First-principles data

r2SCAN predicts that lead perrhenate (P31m) has a longitudinal piezoelectric e constant maximised over direction of 0.99 C m⁻², a piezoelectric coefficient d33 maximized over crystal orientation of 41.0 pC/N, a largest shear piezoelectric strain coefficient of 41.6 pC/N, a hydrostatic d coefficient magnitude of 38.8 pC/N, a longitudinal piezoelectric g constant maximised over direction of 391 mV m/N and a square of the maximum thickness-mode electromechanical coupling factor of 37.6 %.
r2SCAN predicts that Y2MgZrO6 (P21/c) (remark: without LO-TO splitting) has a highest-frequency Γ mode without LO–TO splitting of 684 cm⁻¹.
r2SCAN+U predicts that Ba2Cu2FeO6 (R-3m) (remark: has imaginary modes; may be too low, without LO-TO splitting) has a high-frequency edge of the phonon DOS of 665 cm⁻¹.
r2SCAN+rVV10 predicts that barium iodide (P-62m) has a 1D u_rms(Ba) at 0 K of 0.046 Å and a 1D u_rms(I) at 0 K of 0.048 Å.
PBEsol+U gives MgNb3O8 (Cm) a stiffness coefficient c46 of 4.0 GPa.
r2SCAN + spin-orbit coupling gives hole carriers in BaErCuS3 (Cmcm) a S at carrier concentration 1e+18 cm⁻³ and T = 300 K of 505 μV K⁻¹, a S at carrier concentration 1e+19 cm⁻³ and T = 300 K of 311 μV K⁻¹, a S at carrier concentration 1e+20 cm⁻³ and T = 300 K of 148 μV K⁻¹ and a S at carrier concentration 1e+21 cm⁻³ and T = 300 K of 67 μV K⁻¹.
r2SCAN gives Ba3Lu4O9 (R32) a longitudinal piezoelectric e constant maximised over direction of 0.08 C m⁻², a piezoelectric coefficient d33 maximized over crystal orientation of 0.4 pC/N, a largest shear piezoelectric strain coefficient of 4.0 pC/N, a hydrostatic d coefficient magnitude of 0.0 pC/N, a longitudinal piezoelectric g constant maximised over direction of 2.3 mV m/N and a square of the maximum thickness-mode electromechanical coupling factor of 0.0 %.
r2SCAN+rVV10 predicts that Sr2SeS (R-3m) has a first moment of the normalized strontium partial phonon density of states of 120 cm⁻¹, a first moment of the normalized selenium partial phonon density of states of 127 cm⁻¹ and a first moment of the normalized sulfur partial phonon density of states of 197 cm⁻¹.
r2SCAN predicts that La3CuSiS7 (P63) has a mean LO phonon frequency ωLO of 32 meV.
r2SCAN+U gives GaMoO4 (I41md) (300 K) a cutoff frequency for 50% of the phonon heat transport of 84 cm⁻¹ and a cutoff frequency for 90% of the phonon heat transport of 225 cm⁻¹.
r2SCAN and r2SCAN+rVV10 predicts that Sr2Ca2As2O (I4/mmm) has a total (electronic + ionic) dielectric constant of 17.8.
r2SCAN gives zinc-blende CdS (F-43m) a first moment of the normalized cadmium partial phonon density of states of 98 cm⁻¹ and a first moment of the normalized sulfur partial phonon density of states of 247 cm⁻¹.
HSE06 + spin-orbit coupling gives BaAg2TiS4 (I222) a Seebeck coefficient at zero doping and T = 900 K of 496 μV K⁻¹.
r2SCAN gives Na5TaO5 (C2/c) (600 K) a κL,a of 2.0 W/mK, a b-direction phonon thermal conductivity kph of 1.6 W/mK and a lattice part of the thermal conductivity along c of 1.8 W/mK.
HSE06 + spin-orbit coupling gives mobile electrons in Ba(NH3)(BH4)2 (Pnma) a maximum PF/τ at 300 K of 13 ×10¹⁰ W/(m K² s), a maximum PF/τ at 600 K of 18 ×10¹⁰ W/(m K² s) and a maximum PF/τ at 900 K of 18 ×10¹⁰ W/(m K² s).
r2SCAN + spin-orbit coupling predicts that hole carriers in C2H6KN4O4P (Fdd2) (remark: The holes are so heavy that they may hop rather than move in bands, which the calculation assumes) has a maximum PF/τ at 300 K of 4.8 ×10¹⁰ W/(m K² s), a maximum PF/τ at 600 K of 3.7 ×10¹⁰ W/(m K² s) and a maximum PF/τ at 900 K of 3.5 ×10¹⁰ W/(m K² s).